First-principles data

Calculations on oxygen vacancy in amorphous In–Ga–Zn–O (In:Ga:Zn = 2:3:1) (174-atom sample no. 8, Fermi level at the conduction band minimum, against ½O2) with HSE06 (remark: a learned potential made the glass; not checked against measurements; corrected for the glass's own relaxation) yield an E_f + E_m (lowest formation energy, long-range migration barrier), q = +2 of 3.31 eV.

Calculations on the dissociation of adsorbed CH₃C(O)NCH₂ into adsorbed CH₃C(O)NCH and H on Ru(0001) with rev-vdW-DF2 (remark: this method missed its lab check) yield an activation energy from the adsorbed reactant of 0.49 eV and a TS energy vs. gas-phase reactant of -2.43 eV.